First-principles data

C15 NbCo₂ was studied in DFT-r2SCAN, where its density of states within about 0.4 eV of the Fermi level equals 1.433 states/eV per atom. Within DFT (LDA), Si substituting for Co in Ta2Co (I4/mcm) (1 in 8) is found to have a density of states within about 0.4 eV of the Fermi level of 0.948 states/eV per atom. Zr₄InC₂S (No. 187) was studied in DFT-r2SCAN, where its density of states within about 0.4 eV of the Fermi level equals 0.250 states/eV per atom. A neutral Pd antisite on the Pt site in Fe₄PtPd₃ (No. 51) (32 atoms/cell) was studied in DFT-r2SCAN, where its density of states within about 0.4 eV of the Fermi level equals 0.650 states/eV per atom, its spin polarisation near the Fermi level equals -61.31 %, its net spin moment of the cell equals 54.98 μB and its largest spin moment on one atom equals 3.198 μB. Substitutional S on the P site in BaIrP (No. 198) (1 out of 8) was studied in DFT-r2SCAN, where its density of states within about 0.4 eV of the Fermi level equals 0.257 states/eV per atom. Na substituting for Ta (site 2 of 2) in 6R-TaS2 (R3m) (1 in 8) was studied in rVV10, where its density of states within about 0.4 eV of the Fermi level equals 0.495 states/eV per atom. Within DFT-PBEsol, Cr substituting for Mn in MnFe4Co3 (R-3m) (1 in 4) is found to have a density of states within about 0.4 eV of the Fermi level of 0.812 states/eV per atom, a spin polarisation near the Fermi level of 5.29 %, a net spin moment of the cell of 68.66 μB and a largest spin moment on one atom of 2.869 μB. A neutral Zr vacancy (site 1 of 2) in YZr3N4 (Cmmm) (32-atom cell) was studied in DFT-r2SCAN, where its density of states within about 0.4 eV of the Fermi level equals 0.224 states/eV per atom.